Calculated properties

With r2SCAN+D3(BJ)-ATM, we obtain for V_O[0] (next to 1 O) in Ag6TeO8 (space group R-3) (30-site supercell, all Δμ = 0 relative to the elemental phases) a formation energy E_f of 0.05 eV.

Calculations on a neutral Ge interstitial in Ge7Si3C4 (space group Cm) (42-atom cell, from the pure elements) with r2SCAN+D3(BJ) yield a formation energy E_f of 2.14 eV.

Calculations on Sc_Zr[0] in Sc3Zr3FeBi2 (space group P-62m) (27-atom host supercell) with r2SCAN+SOC (remark: doubtful: the cells may differ in a second way, such as a distortion that only some of them made, so their differences needn't come from the stated change) yield an electronic density of states near the Fermi level (within about 0.4 eV) of 0.918 states/eV per atom.

Calculations on a neutral N vacancy (site 2 of 3) in ZrTi7N8 (space group Cmmm) (32-atom cell, from the pure elements) with r2SCAN+rVV10 yield a formation energy E_f of 3.29 eV.

Calculations on Ag2Au2AsF (space group Fdd2) with DFT-PBEsol yield a cell parameter a of 8.638 Å, a lattice constant b of 14.30 Å, a lattice constant c of 6.944 Å, a mass density of 10.89 g/cm³, an avg. NN distance r_NN of 2.372 Å and a shortest interatomic distance of 2.335 Å.

Calculations on Pb2Sn2S3Te (space group P-1) with DFT-r2SCAN yield a volume per atom of 27.4 Å^3/atom.

With mBEEF, we obtain for Mg4Rh2Ag3 (space group P-3m1) an enthalpy of formation of -0.37 eV/atom.

Calculations on Sc_W (site 2 of 2) in Nb2W2S7Te (space group P3m1) (1 of 6 replaced) with r2SCAN+D3(BJ) yield a cell parameter a of 3.327 Å, a lattice constant c of 24.85 Å, an avg. dopant–NN distance (6 neighbors) of 2.562 Å and a per-atom volume change ΔV/V_0 of 2.110 %.